Crystal	Symmetry	Method	C<sub>44</sub> [GPa]	Γ-point frequency of the computational cell's topmost phonon branch [cm^-1]	Poisson's ratio (Hill)	Longitudinal acoustic velocity (polycrystalline average) [km/s]	Polycrystalline shear wave velocity [km/s]	Debye temperature from elastic wave velocities [K]
KAu<sub>2</sub>As	I-42d	PET-OMat-S (machine-learned potential)	3.46	282.3	0.423	2.158	0.788	82.21